Calculated properties

crystal  space group  functional  remark  mean electron mass [electron masses]
trigonal BaMgPH  No. 156  DFT-LDA  -  0.37
monoclinic YScSe2O6F2  No. 6  r²SCAN  doubtful  2.11
monoclinic Al3Ga2NPAs3  No. 8  r²SCAN  -  0.14
SnZnSe2  Pmmn  HSE  -  0.34
CaMg2BiAs  P3m1  r²SCAN  doubtful  0.13
monoclinic strontium yttrium niobate  No. 12  vdW-DF-cx  doubtful  0.77
tetragonal Sr2GaNbO6  No. 87  rMGGAC  doubtful  1.46
rhombohedral CdSnSeTe  No. 160  r²SCAN  -  0.45
orthorhombic Mg2ZnCdPt2O8  No. 44  r²SCAN  -  0.47
tetragonal PbNbNO2  No. 108  r²SCAN  doubtful  0.70
rhombohedral BiSb3Se2Te4  No. 160  r2SCAN+D3(BJ)  doubtful: the gap is so narrow that the bands may be inverted  0.10
orthorhombic Na2PbBr4  No. 65  DFT-LDA  -  0.52
orthorhombic ordered Sc0.875In0.125N  No. 65  r2SCAN+rVV10  -  0.30
trigonal ordered Mg0.5Zn0.5Se  No. 156  r²SCAN  -  0.16
triclinic CaTlSbBr5Cl  No. 1  r²SCAN  doubtful  0.83
monoclinic Sr2LaNbO6  No. 12  GGA-PBEsol  doubtful  0.87
rhombohedral LuRhF6  No. 148  N12  doubtful  2.13
triclinic AsSe4SF  No. 1  DFT-LDA  -  0.70
Cd2Mg3ZnTe6  P1  r²SCAN  -  0.16
orthorhombic ZrGe2C3  No. 44  EV93  -  0.37
trigonal Ag2GaInO4  No. 164  r²SCAN  -  0.32
monoclinic SrCaSc2P2O2  No. 6  r²SCAN  -  1.14
triclinic Bi7SbO12  No. 1  GGA-PBEsol  -  0.60
orthorhombic Ca2MgCdO4  No. 65  r²SCAN  -  0.29
tetragonal KRbCa2AsSb  No. 99  r2SCAN+D4  -  0.27
tetragonal YGaAl2N4  No. 111  AM05  -  0.23
rhombohedral ordered Ge0.3Si0.7  No. 160  AM05  -  0.26
rhombohedral AuGaS2  No. 166  SG4  -  0.24
CsZnScF6  P312  r2SCAN+SOC  -  0.71
Al3GaSb3P  R3m  GGA-PBEsol  -  0.13
Ca2CdZn3Te6  P3m1  DFT-LDA  -  0.12
monoclinic HfPtS2Se2  No. 12  r²SCAN  -  0.28